Al4As3Sb in #160, Te_As (site 2 of 3), 1 in 12
functional: r2SCAN
remark: doubtful: it includes the strain energy of another functional's geometry
ΔE_sub: 1.34 eV

hcp lithium in #194, Ga_Li, 1 in 36
functional: SevenNet-l3i5 (machine-learned potential)
ΔE_sub: -0.81 eV

AlB2 in P6/mmm, Zn substituting for Al, 1 in 18
functional: PET-OMat-S (machine-learned potential)
ΔE_sub: 0.88 eV

WMoS3Se in #160, Br_Se, under -1.5% of biaxial strain in the (0001) plane (on the ordered crystal's own axes), 1 in 4
functional: SevenNet-l3i5 (machine-learned potential)
remark: doubtful: it includes the strain energy of another functional's geometry
ΔE_sub: 0.65 eV